Simulation summary

| Crystal | System | Method | Length of the shortest adsorbate-to-surface O-Zr bond [angstrom] | Largest Δd(O-H) on adsorption [angstrom] | Largest Δd(C-O) on adsorption [angstrom] | Largest Δd(C-H) on adsorption [angstrom] |
|---|---|---|---|---|---|---|
| MeOH adsorbed on hydroxylated monoclinic ZrO2(-111), with 2.3 terminal OH, 2.3 bridging OH and 2.3 H2O per nm² | coverage 0.75 per nm², intact | r²SCAN+rVV10 | 2.33 | 0.014 | 0.013 | -0.005 |